Computed values

The band of the bend of CH bonded to two C and Hf (mixed with the C-C stretch of CH bonded to two C and Hf; the 2nd highest in wavenumber of 5 such; 2 modes per cell) at the reacting site before the step O-Hf(C5H5)(OH)2* + H2O → O-Hf(OH)3* + CpH (earlier: HfCp(NMe2)3 binds at O-H and loses NMe2 as HNMe2, then H2O replaces the grafted group's NMe2 with OH, releasing HNMe2 (twice)) on α-cristobalite SiO2(101) surface with 4.9 single silanol groups per nm² (1.6 nm² surface cell) was studied in rev-vdW-DF2 (remark: such values missed their lab check in r2SCAN+rVV10), where its harmonic freq. (intensity-weighted avg.) equals 1053 cm-1.